formula; symmetry; case; functional; remark; result
Sr2Al6O11; Pnnm; hole carriers; r2SCAN+SOC; The holes are so heavy that they may hop rather than move in bands, which the calculation assumes; "thermoelectric power at 300 K and a carrier density of 1e+18 cm⁻³ 697 μV/K; thermoelectric power at 300 K and a carrier density of 1e+19 cm⁻³ 499 μV/K; thermoelectric power at 300 K and a carrier density of 1e+20 cm⁻³ 298 μV/K; thermoelectric power at 300 K and a carrier density of 1e+21 cm⁻³ 77 μV/K"
HfGeTe; P4/nmm; hole carriers; r2SCAN+SOC; The undoped crystal's own electrons and holes change the coefficient by 10 μV/K or more up to 10²¹ per cm³ at 300 K, up to 10²¹ at 600 K and up to 10²¹ at 900 K, and the second set's often at heavier doping and lower temperature too. Those values, of which some even have their sign reversed, hang on the overlap, and on giving electrons and holes the same relaxation time. r2SCAN can close a real gap. HSE06 gives these bands no gap; "thermoelectric power at 300 K and a carrier density of 1e+18 cm⁻³ 1 μV/K; thermoelectric power at 300 K and a carrier density of 1e+19 cm⁻³ 1 μV/K; thermoelectric power at 300 K and a carrier density of 1e+20 cm⁻³ 0 μV/K; thermoelectric power at 300 K and a carrier density of 1e+21 cm⁻³ -4 μV/K"
Y2WO6; P212121; electrons; HSE06; -; "thermoelectric power at 300 K and a carrier density of 1e+18 cm⁻³ -635 μV/K; thermoelectric power at 300 K and a carrier density of 1e+19 cm⁻³ -437 μV/K; thermoelectric power at 300 K and a carrier density of 1e+20 cm⁻³ -238 μV/K; thermoelectric power at 300 K and a carrier density of 1e+21 cm⁻³ -52 μV/K"
Sn5TeSe4; C2/m; electrons; HSE06+SOC; -; thermoelectric power at 300 K and a carrier density of 1e+21 cm⁻³ -32 μV/K
TiFeCoGa; F-43m; hole carriers; HSE06+SOC; -; "thermoelectric power at 300 K and a carrier density of 1e+18 cm⁻³ 472 μV/K; thermoelectric power at 300 K and a carrier density of 1e+19 cm⁻³ 284 μV/K; thermoelectric power at 300 K and a carrier density of 1e+20 cm⁻³ 127 μV/K; thermoelectric power at 300 K and a carrier density of 1e+21 cm⁻³ 35 μV/K"
27R-carborundum; R3m; hole carriers; r2SCAN+SOC; -; "thermoelectric power at 300 K and a carrier density of 1e+18 cm⁻³ 599 μV/K; thermoelectric power at 300 K and a carrier density of 1e+19 cm⁻³ 401 μV/K; thermoelectric power at 300 K and a carrier density of 1e+20 cm⁻³ 212 μV/K; thermoelectric power at 300 K and a carrier density of 1e+21 cm⁻³ 67 μV/K"
Ba3Bi2O8; R-3m; holes; HSE06+SOC; -; "thermoelectric power at 300 K and a carrier density of 1e+18 cm⁻³ 558 μV/K; thermoelectric power at 300 K and a carrier density of 1e+19 cm⁻³ 362 μV/K; thermoelectric power at 300 K and a carrier density of 1e+20 cm⁻³ 185 μV/K; thermoelectric power at 300 K and a carrier density of 1e+21 cm⁻³ 88 μV/K"
Ba2Sr2Bi2S; I4/mmm; electrons in the conduction band; HSE06+SOC; -; "thermoelectric power at 300 K and a carrier density of 1e+18 cm⁻³ -335 μV/K; thermoelectric power at 300 K and a carrier density of 1e+19 cm⁻³ -156 μV/K; thermoelectric power at 300 K and a carrier density of 1e+20 cm⁻³ -53 μV/K"
YPtAs; P6_3/mmc; electrons in the conduction band; r2SCAN+SOC; The undoped crystal's own electrons and holes change the coefficient by 10 μV/K or more up to 10²¹ per cm³ at 300 K, up to 10²¹ at 600 K and up to 10²¹ at 900 K, and the second set's often at heavier doping and lower temperature too. Those values hang on the overlap, and on giving electrons and holes the same relaxation time. r2SCAN can close a real gap; "thermoelectric power at 300 K and a carrier density of 1e+18 cm⁻³ -7 μV/K; thermoelectric power at 300 K and a carrier density of 1e+19 cm⁻³ -7 μV/K; thermoelectric power at 300 K and a carrier density of 1e+20 cm⁻³ -7 μV/K"
TaMnFeGe; F-43m; electrons in the conduction band; HSE06+SOC; -; "thermoelectric power at 300 K and a carrier density of 1e+18 cm⁻³ -440 μV/K; thermoelectric power at 300 K and a carrier density of 1e+19 cm⁻³ -247 μV/K; thermoelectric power at 300 K and a carrier density of 1e+20 cm⁻³ -89 μV/K; thermoelectric power at 300 K and a carrier density of 1e+21 cm⁻³ -17 μV/K"
CaLu2O4; Fd-3m; hole carriers; HSE06+SOC; -; thermoelectric power at 300 K and a carrier density of 1e+21 cm⁻³ 197 μV/K
Ag3AsSe4; I-42m; holes; HSE06+SOC; -; "thermoelectric power at 300 K and a carrier density of 1e+18 cm⁻³ 524 μV/K; thermoelectric power at 300 K and a carrier density of 1e+19 cm⁻³ 329 μV/K; thermoelectric power at 300 K and a carrier density of 1e+20 cm⁻³ 158 μV/K; thermoelectric power at 300 K and a carrier density of 1e+21 cm⁻³ 70 μV/K"